Calculated properties

When OH⁻-mediated Si–Si scission of SiH₃-SiH₃ (a cluster representing silicon) in aqueous medium (2 further explicit waters, etchant at 1 mol/L, associative path) is calculated with ωB97M-V/C-PCM//B3LYP-D4 (remark: this method missed its lab check), the Gibbs free energy of the reactant complex relative to the separated reactants at 25 °C is 34.6 kJ mol⁻¹, the Gibbs free energy of the first transition state (Si-O bond formation) relative to the separated reactants at 25 °C is 29.4 kJ mol⁻¹, the free energy of intermediate 1 (adduct) at 25 °C with respect to the separated reactants is 13.7 kJ mol⁻¹, the relative Gibbs energy ΔG of INT2 (bond cleaved, incoming group bound to the central atom, 25 °C, separated reactants as zero) is -2.0 kJ mol⁻¹, the free energy of the H-transfer transition state TS3 relative to the isolated reactants at 25 °C is 1.9 kJ mol⁻¹ and the Gibbs free energy change from the separated reactants to the product complex at 25 °C is -90.0 kJ mol⁻¹. When the reaction of the OH⁻ anion with SiF₃–OSi(OH)₃ (model compound for SiO₂) that cleaves the Si–O linkage in water (2 further explicit waters, etchant at 1 mol/L, associative path) is calculated with ωB97M-V/C-PCM//B3LYP-D4 (remark: this method missed its lab check), the Gibbs free energy of the reactant complex relative to the separated reactants at 25 °C is -37.6 kJ mol⁻¹, the G(TS1) − G(separated reactants) for Si–O bond formation with H transfer at 25 °C is -30.1 kJ mol⁻¹, the free energy of intermediate 1 (adduct) at 25 °C with respect to the separated reactants is -109.7 kJ mol⁻¹, the Gibbs free energy of the second intermediate (adduct) relative to the separated reactants at 25 °C is -75.4 kJ mol⁻¹, the Gibbs energy ΔG at 25 °C of the third TS referenced to the separated reactants (Si–O bond rupture accompanied by 2 hydrogen transfers) is -33.7 kJ mol⁻¹ and the Gibbs free energy change from the separated reactants to the product complex at 25 °C is -103.5 kJ mol⁻¹. When scission of the hafnium–oxygen bond of Hf(OH)₃-OZr(OH)₃, a cluster model of doped or mixed HfO₂, by H₃PO₄ in water (3 further explicit waters, etchant at 1 mol/L, a path on which the metal first binds the new group) is calculated with LC-ωPBE-D3(BJ)/SMD//B3LYP-D4 (remark: this method missed its lab check; includes the metal's uptake of water; the metal may hold too few waters; forms with a further bridge, which can be much lower, were left out), the Gibbs free energy of the reactant complex relative to the separated reactants at 25 °C is -97.9 kJ mol⁻¹, the Gibbs free energy of the first transition state (Hf-O bond formation) relative to the separated reactants at 25 °C is -91.1 kJ mol⁻¹, the relative free energy ΔG of IM1 at 25 °C (bond still intact, new ligand other than water at the metal centre, separated reactants taken as zero) is -148.6 kJ mol⁻¹, the relative free energy of the bond-intact second intermediate bearing a new non-aqua ligand on the metal (25 °C, sum of isolated reactants set to zero) is -110.7 kJ mol⁻¹, the Gibbs free energy of TS3 (Hf-O bond cleavage) relative to the separated reactants at 25 °C is -94.1 kJ mol⁻¹ and the Gibbs free energy change from the separated reactants to the product complex at 25 °C is -124.4 kJ mol⁻¹. When the aqueous cleavage of the Si-O bond of Si(OH)2-O in the ring Si(OH)2O(SiH2O)2 (a cluster model of strained SiO2) by H2PO4⁻ (3 further explicit waters, etchant at 1 mol/L, associative path) is calculated with LC-ωPBE-D3(BJ)/SMD//B3LYP-D4 (remark: this method missed its lab check), the Gibbs free energy of the reactant complex relative to the separated reactants at 25 °C is 9.2 kJ mol⁻¹, the Gibbs free energy of the first transition state (Si-O bond formation) relative to the separated reactants at 25 °C is 38.2 kJ mol⁻¹, the Gibbs free energy of the intermediate (adduct) relative to the separated reactants at 25 °C is 28.6 kJ mol⁻¹, the ΔG‡ of the second TS (Si–O scission with H transfer, 25 °C) measured from the separated reactants is 56.7 kJ mol⁻¹ and the Gibbs free energy change from the separated reactants to the product complex at 25 °C is -6.0 kJ mol⁻¹. We ran r²SCAN-D4/SMD//B3LYP-D4 on the Si-O bond cleavage of cluster Si(CH₂CH₂CF₃)(OH)₂-OSiH₃ (modelling a low-k film or a silane monolayer) by aqueous HF (3 further explicit waters, etchant at 1 mol/L, associative path) (remark: this method missed its lab check) and found that its Gibbs free energy of the reactant complex relative to the separated reactants at 25 °C is 14.4 kJ mol⁻¹, its G(TS1) − G(separated reactants) for Si–F bond formation with H transfer at 25 °C is 56.7 kJ mol⁻¹, its free energy of intermediate 1 (adduct) at 25 °C with respect to the separated reactants is 51.3 kJ mol⁻¹, its Gibbs free energy of the second intermediate (adduct) relative to the separated reactants at 25 °C is 50.0 kJ mol⁻¹ and its Gibbs free energy change from the separated reactants to the product complex at 25 °C is 9.7 kJ mol⁻¹. When the aqueous cleavage of the Si-O bond of Si(CH3)2-O in the ring Si(CH3)2O(SiH2O) (a cluster model of a low-k organosilicate) by HF with H3O⁺ (3 further explicit waters, etchant at 1 mol/L, its parts already together, associative path) is calculated with r²SCAN-D4/SMD//B3LYP-D4 (remark: this method missed its lab check), the Gibbs free energy of the reactant complex relative to the separated reactants at 25 °C is 27.7 kJ mol⁻¹, the G(TS1) − G(separated reactants) for Si–F bond formation with H transfer at 25 °C is 35.2 kJ mol⁻¹, the free energy of intermediate 1 (adduct) at 25 °C with respect to the separated reactants is 37.9 kJ mol⁻¹, the Gibbs free energy of the second intermediate (adduct) relative to the separated reactants at 25 °C is 27.8 kJ mol⁻¹, the Gibbs free energy of TS3 (Si-O bond cleavage) relative to the separated reactants at 25 °C is 37.8 kJ mol⁻¹ and the Gibbs free energy change from the separated reactants to the product complex at 25 °C is -97.7 kJ mol⁻¹. When the aqueous cleavage of the Sn-O bond of Sn(CH3)2(OH)-OSn(OH)2CH3 (a cluster model of a tin-oxo resist) by HF (3 further explicit waters, etchant at 1 mol/L, a path on which the metal first binds the new group) is calculated with r²SCAN-D4/SMD//B3LYP-D4 (remark: this method missed its lab check; includes the metal's uptake of water; the metal may hold too few waters; forms with a further bridge, which can be much lower, were left out), the Gibbs free energy of the reactant complex relative to the separated reactants at 25 °C is -24.5 kJ mol⁻¹, the free energy of activation from the separated reactants to the first transition state at 25 °C (Sn–F bond formation with 3 hydrogen transfers) is -10.4 kJ mol⁻¹, the relative free energy ΔG of IM1 at 25 °C (bond still intact, new ligand other than water at the metal centre, separated reactants taken as zero) is -39.5 kJ mol⁻¹, the relative Gibbs energy of TS2 (2 H transfers, 25 °C, separated reactants = 0) is -27.8 kJ mol⁻¹, the relative free energy of the bond-intact second intermediate bearing a new non-aqua ligand on the metal (25 °C, sum of isolated reactants set to zero) is -42.2 kJ mol⁻¹ and the Gibbs free energy change from the separated reactants to the product complex at 25 °C is -29.4 kJ mol⁻¹. We ran ωB97M-V/C-PCM//B3LYP-D4 on Si–O bond cleavage in Si(OSiH₃)(OH)₂-OSiH₃ (a cluster model of SiO₂) by H₃PO₄ together with H₃O⁺ in aqueous solution (3 further explicit waters, etchant at 1 mol/L, its parts already together, associative path) (remark: this method missed its lab check) and found that its Gibbs free energy of the reactant complex relative to the separated reactants at 25 °C is 33.2 kJ mol⁻¹, its Gibbs free energy of the first transition state (Si-O bond formation) relative to the separated reactants at 25 °C is 69.7 kJ mol⁻¹, its free energy of intermediate 1 (adduct) at 25 °C with respect to the separated reactants is 58.5 kJ mol⁻¹, its TS2 free energy referenced to the free reactants (H-transfer step, T = 25 °C) is 80.5 kJ mol⁻¹, its Gibbs free energy of the second intermediate (adduct) relative to the separated reactants at 25 °C is 75.7 kJ mol⁻¹ and its Gibbs free energy change from the separated reactants to the product complex at 25 °C is 50.0 kJ mol⁻¹. We ran r²SCAN-D4/SMD//B3LYP-D4 on aqueous-phase Mo–O bond scission via O-attack of NH₂OH on the MoO₃ model cluster MoO₂(OH)-OMoO₂OH (3 further explicit waters, etchant at 1 mol/L, a path on which the metal first binds the new group) (remark: this method missed its lab check; includes the metal's uptake of water; the metal may hold too few waters; forms with a further bridge, which can be much lower, were left out) and found that its Gibbs free energy of the reactant complex relative to the separated reactants at 25 °C is -42.9 kJ mol⁻¹, its G(TS1) − G(separated reactants) for Mo–O bond formation with H transfer at 25 °C is -34.0 kJ mol⁻¹, its G(intermediate) − G(separated reactants) at 25 °C (bond intact, new non-aqua ligand on the metal) is -48.0 kJ mol⁻¹, its Gibbs free energy change ΔG on going from the separated reactants to the second TS (Mo–O scission) at 25 °C is -11.9 kJ mol⁻¹ and its Gibbs free energy change from the separated reactants to the product complex at 25 °C is -21.1 kJ mol⁻¹. When the aqueous cleavage of the Si-H bond of Si(OSiH3)2(SiH3)-H (a cluster model of silicon's native oxide) by F⁻ with NH4⁺ (3 further explicit waters, etchant at 1 mol/L, its parts already together, associative path) is calculated with ωB97M-V/SMD//B3LYP-D4 (remark: this method missed its lab check), the Gibbs free energy of the reactant complex relative to the separated reactants at 25 °C is 19.3 kJ mol⁻¹, the Gibbs free energy of the first transition state (Si-F bond formation) relative to the separated reactants at 25 °C is 39.2 kJ mol⁻¹, the Gibbs free energy of the intermediate (adduct) relative to the separated reactants at 25 °C is 22.5 kJ mol⁻¹, the Gibbs energy of the second transition state relative to the separated reactants (Si-N forms, Si-H breaks and H transfer, 25 °C) is 63.0 kJ/mol and the Gibbs free energy change from the separated reactants to the product complex at 25 °C is -67.4 kJ mol⁻¹. When the rupture of the Si–H bond on acid (H₃O⁺) hydrolysis of SiF₃-H in water (3 further explicit waters, etchant at 1 mol/L, associative path) is calculated with ωB97M-V/SMD//B3LYP-D4 (remark: this method missed its lab check; probably too high, as the hydronium must stay beside the bond), the Gibbs free energy of the reactant complex relative to the separated reactants at 25 °C is 35.3 kJ mol⁻¹, the Gibbs energy of the first transition state relative to the separated reactants (2 Si-O bonds form and H transfer, 25 °C) is 86.9 kJ/mol, the Gibbs free energy of the intermediate (adduct) relative to the separated reactants at 25 °C is 60.9 kJ mol⁻¹, the ΔG(TS2, Si–H cleavage + H transfer) vs. separated reactants at 25 °C is 105.3 kJ mol⁻¹ and the Gibbs free energy change from the separated reactants to the product complex at 25 °C is -40.3 kJ mol⁻¹. When the cleavage of the Al-O bond in Al(OH)₂(H₂O)-OSi(OH)₃ (a model cluster for Al silicate) by aqueous HF (3 further explicit waters, etchant at 1 mol/L, a path on which the metal first binds the new group) is calculated with DLPNO-CCSD(T)/CBS//B3LYP-D4 plus ωB97M-V/SMD solvation (remark: this method missed its lab check; includes the metal's uptake of water; the metal may hold too few waters; forms with a further bridge, which can be much lower, were left out), the Gibbs free energy of the reactant complex relative to the separated reactants at 25 °C is -8.4 kJ mol⁻¹ and the TS2 free energy referenced to the free reactants (H-transfer step, T = 25 °C) is -17.3 kJ mol⁻¹. When the reaction of the OH⁻ anion with Sn(OH)F₂–OSn(OH)₃ (model compound for SnO₂) that cleaves the Sn–O linkage in water (3 further explicit waters, etchant at 1 mol/L, hydrolysis) is calculated with LC-ωPBE-D3(BJ)/SMD//B3LYP-D4 (remark: this method missed its lab check; includes the metal's uptake of water; the metal may hold too few waters; forms with a further bridge, which can be much lower, were left out), the Gibbs free energy of the reactant complex relative to the separated reactants at 25 °C is -207.9 kJ mol⁻¹, the free energy barrier to Sn–O bond breaking measured from the isolated reactants at 25 °C is -151.9 kJ mol⁻¹ and the Gibbs free energy change from the separated reactants to the product complex at 25 °C is -165.7 kJ mol⁻¹. We ran ωB97M-V/C-PCM//B3LYP-D4 on the aqueous cleavage of the Si-O bond of Si(OH)3-OSi(CH3)3 (a cluster model of a silylated oxide or low-k film) by H3PO4 (3 further explicit waters, etchant at 1 mol/L, associative path) (remark: this method missed its lab check) and found that its Gibbs free energy of the reactant complex relative to the separated reactants at 25 °C is 15.7 kJ mol⁻¹, its free energy of intermediate 1 (adduct) at 25 °C with respect to the separated reactants is 57.2 kJ mol⁻¹, its TS2 free energy referenced to the free reactants (H-transfer step, T = 25 °C) is 72.2 kJ mol⁻¹, its Gibbs free energy of the second intermediate (adduct) relative to the separated reactants at 25 °C is 55.6 kJ mol⁻¹, its free energy of the H-transfer transition state TS3 relative to the isolated reactants at 25 °C is 77.5 kJ mol⁻¹ and its G_rel of the 3rd intermediate (adduct, T = 25 °C, zero at isolated reactants) is 78.9 kJ mol⁻¹. We ran r²SCAN-D4/SMD//B3LYP-D4 on the aqueous oxidation of the Ge-Si bond of GeH(SiH3)(OH)-SiH3 (a cluster model of SiGe) by H2O2 with F⁻ (3 further explicit waters, etchant at 1 mol/L, its parts already together, multistep oxidation) (remark: this method missed its lab check) and found that its Gibbs free energy of the reactant complex relative to the separated reactants at 25 °C is 5.5 kJ mol⁻¹, its G(TS1) − G(separated reactants) for Si–O bond formation with H transfer at 25 °C is 57.4 kJ mol⁻¹, its G(INT1) − G(separated reactants) at 25 °C with the bond intact is 45.9 kJ mol⁻¹, its relative Gibbs energy of TS2 (2 H transfers, 25 °C, separated reactants = 0) is 57.4 kJ mol⁻¹, its ΔG_INT2 vs. infinitely separated reactants, intact bond, 25 °C is 47.9 kJ mol⁻¹ and its Gibbs energy of the third transition state relative to the separated reactants (Ge-O forms, Ge-Si breaks, O-O breaks and 2 H transfers, 25 °C) is 50.4 kJ/mol. We ran r²SCAN-D4/SMD//B3LYP-D4 on the aqueous cleavage of the Si-Sb bond of Si(OH)3-SbH2 (a cluster model of antimony-doped silicon) by F⁻ (3 further explicit waters, etchant at 1 mol/L, associative path) (remark: this method missed its lab check) and found that its Gibbs free energy of the reactant complex relative to the separated reactants at 25 °C is 9.5 kJ mol⁻¹, its Gibbs free energy of the first transition state (Si-F bond formation) relative to the separated reactants at 25 °C is 34.4 kJ mol⁻¹, its free energy of intermediate 1 (adduct) at 25 °C with respect to the separated reactants is 13.5 kJ mol⁻¹, its relative Gibbs energy ΔG of INT2 (bond cleaved, incoming group bound to the central atom, 25 °C, separated reactants as zero) is -23.5 kJ mol⁻¹, its free energy of the H-transfer transition state TS3 relative to the isolated reactants at 25 °C is -8.1 kJ mol⁻¹ and its Gibbs free energy change from the separated reactants to the product complex at 25 °C is -62.6 kJ mol⁻¹. When the aqueous oxidation of the Si-Si bond of Si(SiH3)3-SiH3 (a cluster model of silicon) by ClO⁻ (3 further explicit waters, etchant at 1 mol/L, multistep oxidation) is calculated with ωB97M-V/C-PCM//B3LYP-D4 (remark: this method missed its lab check), the Gibbs free energy of the reactant complex relative to the separated reactants at 25 °C is 39.5 kJ mol⁻¹, the relative Gibbs energy of the intermediate (bond unbroken, 25 °C, separated reactants = 0) is 38.6 kJ mol⁻¹, the Gibbs energy of the second transition state relative to the separated reactants (Si-O forms, Si-Si breaks and O-Cl breaks, 25 °C) is 52.0 kJ/mol and the Gibbs free energy change from the separated reactants to the product complex at 25 °C is -440.8 kJ mol⁻¹. When the MoO₂(OH)-NHMoO₂OH + H₃PO₄ reaction in water (Mo–N cleavage, cluster model of an oxidized Mo nitride surface) (3 further explicit waters, etchant at 1 mol/L, a path on which the metal first binds the new group) is calculated with LC-ωPBE-D3(BJ)/SMD//B3LYP-D4 (remark: this method missed its lab check; includes the metal's uptake of water; the metal may hold too few waters; forms with a further bridge, which can be much lower, were left out), the Gibbs free energy of the reactant complex relative to the separated reactants at 25 °C is -13.4 kJ mol⁻¹, the Gibbs free energy of the first transition state (Mo-O bond formation) relative to the separated reactants at 25 °C is -9.7 kJ mol⁻¹, the relative free energy ΔG of IM1 at 25 °C (bond still intact, new ligand other than water at the metal centre, separated reactants taken as zero) is -22.5 kJ mol⁻¹, the relative free energy of the bond-intact second intermediate bearing a new non-aqua ligand on the metal (25 °C, sum of isolated reactants set to zero) is -51.6 kJ mol⁻¹ and the Gibbs free energy change from the separated reactants to the product complex at 25 °C is -82.2 kJ mol⁻¹. We ran PBE0-D3(BJ)/SMD//B3LYP-D4 on the breaking by water, helped by H₃PO₄, of the Si-Si bond of an edge Si(OH)₂-Si on a ten-atom silicon cage capped with H (a (100)-face cluster model of silicon), in aqueous solution (3 further explicit waters, etchant at 1 mol/L, associative path) (remark: this method missed its lab check) and found that its Gibbs free energy of the reactant complex relative to the separated reactants at 25 °C is 8.7 kJ mol⁻¹, its Gibbs free energy of the first transition state (Si-O bond formation) relative to the separated reactants at 25 °C is 68.7 kJ mol⁻¹, its free energy of intermediate 1 (adduct) at 25 °C with respect to the separated reactants is 63.7 kJ mol⁻¹, its G(TS2) − G(separated reactants) for Si–Si cleavage with H transfer at 25 °C is 79.8 kJ mol⁻¹, its relative Gibbs energy ΔG of INT2 (bond cleaved, incoming group bound to the central atom, 25 °C, separated reactants as zero) is 70.6 kJ mol⁻¹ and its free energy of the H-transfer transition state TS3 relative to the isolated reactants at 25 °C is 66.2 kJ mol⁻¹. We ran PBE0-D3(BJ)/SMD//B3LYP-D4 on the aqueous cleavage of the Si-Si bond of Si(OH)3-SiH2CH3 (a cluster model of carbon-doped silicon) by water (3 further explicit waters, in pure water, associative path) (remark: this method missed its lab check) and found that its Gibbs free energy of the reactant complex relative to the separated reactants at 25 °C is 9.0 kJ mol⁻¹, its free energy of activation from the separated reactants to the first transition state at 25 °C (Si–O bond formation with 3 hydrogen transfers) is 102.1 kJ mol⁻¹, its Gibbs free energy of the intermediate (adduct) relative to the separated reactants at 25 °C is 55.7 kJ mol⁻¹, its ΔG(TS2) vs. separated reactants (Si–Si cleavage, 4 H transfers, 25 °C) is 120.2 kJ mol⁻¹ and its Gibbs free energy change from the separated reactants to the product complex at 25 °C is -88.7 kJ mol⁻¹. When the hydrolytic cleavage of the Si-O bond in aqueous Si(CH₃)₂(OH)-OH (a cluster representing a low-k OSG dielectric) (3 further explicit waters, in pure water, associative path) is calculated with PBE0-D3(BJ)/SMD//B3LYP-D4 (remark: this method missed its lab check), the Gibbs free energy of the reactant complex relative to the separated reactants at 25 °C is 8.1 kJ mol⁻¹, the free energy of activation from the separated reactants to the first transition state at 25 °C (Si–O bond formation with 3 hydrogen transfers) is 124.3 kJ mol⁻¹, the free energy of intermediate 1 (adduct) at 25 °C with respect to the separated reactants is 119.0 kJ mol⁻¹, the Gibbs free energy of the second intermediate (adduct) relative to the separated reactants at 25 °C is 132.4 kJ mol⁻¹, the G_rel of the 3rd intermediate (adduct, T = 25 °C, zero at isolated reactants) is 120.1 kJ mol⁻¹ and the ΔG‡(TS4) vs. separated reactants, Si-O breaks, 3 H transfers, 25 °C is 123.2 kJ mol⁻¹. When the reaction of the OH⁻ anion with Si(OH)₂F–OSiH₃ (model compound for SiO₂) that cleaves the Si–O linkage in water (6 further explicit waters, etchant at 1 mol/L, associative path) is calculated with r²SCAN-D4/SMD//B3LYP-D4 (remark: this method missed its lab check), the Gibbs free energy of the reactant complex relative to the separated reactants at 25 °C is -35.8 kJ mol⁻¹, the Gibbs free energy of the first transition state (Si-O bond formation) relative to the separated reactants at 25 °C is 13.1 kJ mol⁻¹, the free energy of intermediate 1 (adduct) at 25 °C with respect to the separated reactants is 10.0 kJ mol⁻¹, the Gibbs free energy of the second intermediate (adduct) relative to the separated reactants at 25 °C is 15.5 kJ mol⁻¹, the G_rel of the 3rd intermediate (adduct, T = 25 °C, zero at isolated reactants) is -30.0 kJ mol⁻¹ and the Gibbs free energy of the fourth transition state (Si-O bond cleavage) relative to the separated reactants at 25 °C is 5.0 kJ mol⁻¹. We ran PBE0-D3(BJ)/SMD//B3LYP-D4 on wet-chemical Ge-Si bond oxidation in SiGe (GeH(SiH₃)₂-SiH₃ cluster) by aqueous H₂O₂ containing HCl (3 further explicit waters, etchant at 1 mol/L, its parts already together, one-step oxidation) (remark: this method missed its lab check) and found that its Gibbs free energy of the reactant complex relative to the separated reactants at 25 °C is 30.9 kJ mol⁻¹, its ΔGTS relative to separated reactants, Ge-O formation, Si-O formation, Ge-Si scission, O-O scission and transfer of 2 H, 25 °C is 124.9 kJ mol⁻¹ and its Gibbs free energy change from the separated reactants to the product complex at 25 °C is -391.9 kJ mol⁻¹. We ran ωB97M-V/SMD//B3LYP-D4 on Si(OH)F₂-CH₂SiH₃ Si-C bond oxidation by aqueous H₂O₂ with F⁻, cluster model of SiC or SiCO (3 further explicit waters, etchant at 1 mol/L, its parts already together, multistep oxidation) (remark: this method missed its lab check) and found that its Gibbs free energy of the reactant complex relative to the separated reactants at 25 °C is 9.6 kJ mol⁻¹, its Gibbs free energy of the first transition state (Si-F bond formation) relative to the separated reactants at 25 °C is 20.4 kJ mol⁻¹, its free energy of intermediate 1 (adduct) at 25 °C with respect to the separated reactants is -4.8 kJ mol⁻¹, its relative free energy ΔG of transition state 2 (Si–O bond making accompanied by 3 H transfers) at 25 °C with the separated reactants taken as zero is 66.9 kJ mol⁻¹, its Gibbs free energy of the second intermediate (adduct) relative to the separated reactants at 25 °C is 31.7 kJ mol⁻¹ and its Gibbs free energy change from the separated reactants to the product complex at 25 °C is -323.9 kJ mol⁻¹.